DFT results

PbCaLi₂Br₆ (space group #146) by PET-OMAD-S (machine-learned potential) => formation energy -1.61 eV per atom
La2NdYPd4 (space group Cm) by DFT (PBEsol) => density 8.301 g/cm³, mean distance to the nearest neighbour 2.947 Å, lattice constant a 7.674 Å, lattice constant b 9.085 Å, lattice constant c 5.708 Å, β of the conventional cell 109.7 °